| Formula | Symmetry | System | Theory | Remark | Result |
|---|---|---|---|---|---|
| tetragonal NbRu | - | +2.4% uniaxial strain along [110] | r2SCAN | - | density of states N(E) averaged over approximately E<sub>F</sub> ± 0.2 eV 1.071 states/eV per atom; average v<sub>F</sub> 4.866 10⁵ m/s |
| intermetallic Fe<sub>3</sub>Pd<sub>2</sub> | I4/mmm | - | PBEsol | doubtful | heat of formation 0.02 eV/atom |
| intermetallic Y<sub>2</sub>MnCoPb<sub>2</sub> | P-4m2 | - | LDA | - | total density of states (TDOS) at E<sub>F</sub> 1.377 states/eV per atom; degree of spin polarisation around E<sub>F</sub> 12.85 %; max. atomic spin moment m<sub>s</sub> 2.917 μ_B |
| InGa3Te4 | P3m1 | on the lattice of InGa3Se4 | PET-OMat-S+D3(BJ) (machine-learned potential) | without LO-TO splitting | maximum zone-center phonon frequency (no LO-TO splitting) 316 1/cm |
| HfZrO4 | Pc | - | PBEsol | - | theoretical energy band gap 3.97 eV |
| MnCrNiO4 | Cmcm | - | PBE+U | - | unit-cell parameter a 5.832 Å; b-axis lattice constant 8.904 Å; cell length c 6.455 Å |
| Cs2RbYCl6 | Fm-3m | - | WC | doubtful | m<sub>h</sub>* (harmonic average over directions) 2.574 m_0 |
| calcium antimonide (Ca<sub>2</sub>Sb) | I4/mmm | on the lattice of Ca2Bi | PET-MAD-S 1.6 (machine-learned potential) | - | elastic constant C<sub>44</sub> 25.22 GPa; ν<sub>VRH</sub> 0.189; longitudinal wave velocity of the polycrystalline aggregate 4.434 km s⁻¹; transverse sound velocity v<sub>t</sub> of the polycrystalline aggregate 2.746 km s⁻¹; Debye temperature Θ<sub>D</sub> from the average sound velocity 281.4 K |